Calculated properties

We ran DFT-r2SCAN on a Zn–F defect pair (Zn_Ga–F_i) in GaN (charge-state-specific ground-state geometry) (remark: not checked against measurements) and found that its defect relaxation volume in charge state -1 at E_F = E_VBM is 11.4 Å3, its relaxation volume ΔV_rel of the -1 charge state, Fermi energy at the conduction band edge is 5.7 Å3, its rate of change of the formation energy with equibiaxial tensile strain in (001), charge -1, Fermi level at the top of the valence band is -135 meV/%, its minimum ∂E_form/∂ε over orientations, uniaxial tension along [100] with lateral relaxation, charge state -1, Fermi level at E_v is -51 meV/% and its formation energy change per unit tensile strain under [100] uniaxial stress, highest value over orientations, q = -1, E_F at the valence band maximum is -43 meV/%.

We ran LAK on r2SCAN geometries on an O atom (bonded to 3 In at 2.04 to 2.11 Å) (the higher in coupling of 2 such) in In2O3 in the amorphous phase (defect-free quenched configuration #7) (remark: such values missed their lab check; a learned potential made the glass) and found that its ¹⁷O QCC (C_Q) is 5.71 MHz.

We ran RPBE on r2SCAN geometries on Zr at an Ta site in a-Cu50Ta50 (average over sites) (remark: not checked against measurements; a learned potential made the glass; only 1 site gave a value; sites were chosen for an easy hop of the host's atom) and found that its binding energy to a neighboring Ta vacancy (positive = attractive) is 0.75 eV.

When the recoil ejection of SiCl from the surface of (101) surface of α-cristobalite SiO2 bearing 4.9 single silanols per nm², with 0.6 HCl per nm² added (T = 0 K, supercell area 1.63 nm², one trajectory following a 41.5 eV outward normal recoil of the whole SiCl species, with its Si atom 3.51 Å deeper than the topmost atom and 3 Si–O bonds to the surface) is calculated with r2SCAN molecular dynamics, the restoring force on the SiCl group at t = 39.09 fs is 2.70 eV/Å, the restoring force on the SiCl group at t = 45.03 fs is 2.35 eV/Å, the restoring force on the SiCl group at t = 52.24 fs is 1.49 eV/Å, the restoring force on the SiCl group at t = 58.61 fs is 0.90 eV/Å, the restoring force on the SiCl group at t = 66.24 fs is 0.51 eV/Å and the restoring force on the SiCl group at t = 72.92 fs is 0.32 eV/Å.